Computed values

- inverse spinel zinc orthostannate [#91], In on the Zn site, Wyckoff 4a site, 6-fold coordinated by O, mean neighbour distance 2.13 Å: r2SCAN Bader charge on In for defect charge state q = +1 1.94 e
- (01-12) facet of InF3, top In atom (originally bonded to 6 F) carrying 1 C2H5 (the surface has 1 F fewer), in-plane supercell area: 1.17 nm2: r2SCAN+rVV10 (remark: a state may be metastable) Bader charge on In 1.91 e, total Bader charge on the ligands -0.27 e, outward displacement of the In atom 0.23 Å, shortest indium–surface bond length 2.11 Å, remaining surface coordination of the In atom, ligands excluded 5